When Agᵢ in α-Ga₂O₃ is calculated with DFT (r2SCAN) (remark: the guest may have taken a host atom's site), the Bader charge of the Ag atom in charge state +5 is 1.50 e.

We ran r2SCAN+rVV10 on interstitial Ag in orthorhombic Sb2Se3 (space group Pnma) and found that its Bader charge of the Ag atom in charge state +3 is 0.32 e, its Bader charge of the Ag atom in charge state +1 is 0.27 e and its Bader charge of the Ag atom in charge state -1 is 0.10 e.

We ran r2SCAN+rVV10 on Ag_In in ordered In₀.₇₅Al₀.₂₅As (space group No. 215) (ordered phase of the alloy) (remark: this charge state isn't settled) and found that its Bader charge of the Ag atom in charge state 0 is 0.13 e.

We ran DFT (r2SCAN) on Ag on Si's site in ZrSiO4 (space group I41/amd) (remark: this charge state isn't settled) and found that its Bader charge of the Ag atom in charge state +3 is 1.20 e, its Bader charge of the Ag atom in charge state +2 is 1.21 e, its Bader charge of the Ag atom in charge state 0 is 1.32 e, its Bader charge of the Ag atom in charge state -1 is 1.22 e, its Bader charge of the Ag atom in charge state -2 is 0.99 e and its Bader charge of the Ag atom in charge state -3 is 0.63 e.